Calculated properties

| Crystal | Symmetry | System | Method | Theoretical E_gap [eV] |
|---|---|---|---|---|
| Ca6Al2O | Fm-3m, No. 225 | - | GGA-PBEsol | 0.00 |
| MgCd2Te3 | Cm, No. 8 | Imm2-type ordering | TM | 1.47 |